DFT results

r²SCAN+rVV10 with HSE06 band edges run on fluorite-type mercuric fluoride (100)/Ruddlesden-Popper Ca₃Ti₂O₇ (100) finished: Ev(film) - Ev(substrate) = 0.324 eV, Ec(film) - Ec(substrate) = -1.22 eV
HSE06 with r²SCAN's spin-orbit shift run on monolayer MoₓW₁₋ₓSe₂ (x = 0.25) stacked on monolayer platinum ditelluride finished: calculated band gap of the bottom layer = 0.646 eV, calculated band gap of the top layer = 1.74 eV
r2SCAN meta-GGA run on Zr₄Ag (I4/mmm) finished: average volume per atom = 22 Å3/atom
r²SCAN+rVV10 run on orthorhombic germanium difluoride (101) on a rhombohedral cadmium cyanamide (01-12) substrate finished: work of separation W_sep = 0.349 J/m^2, shortest distance across the interface = 2.36 Å, interface dipole = -0.287 eV